First-principles data

Task: estimate the transition-state theory on r2SCAN+rVV10 (no better than guessing on published processes) result for the initial uptake of HfCl4 after the inhibitor aniline (100 Pa; a full layer wherever it stays) on disordered RuO2 layer on Ru(0001), with 3.8 OH per nm² (a model of ruthenium's native oxide) versus amorphous SiO2 with 4.1 OH per nm² (precursor at 10 Pa) (remark: this method missed its lab check on sticking probabilities; first steps on ideal surfaces, not a film's selectivity; one patch of a glass that a learned potential made; the limits are for a further step that takes 1 s or no time; the slab has a lower form; this approach missed its lab check on selectivity; uptake on oxidised Ru is rough).
Answer: lower limit of log10(uptake rate on oxidized Ru / uptake rate on SiO2) at 250 °C -12.1, lower limit of log10(uptake rate on oxidized Ru / uptake rate on SiO2) at 350 °C -13.0, upper limit of the common logarithm of the ratio of the uptake rate on oxidized ruthenium to that on SiO2 at 250 °C -9.7 and upper limit of the common logarithm of the ratio of the uptake rate on oxidized ruthenium to that on SiO2 at 350 °C -9.0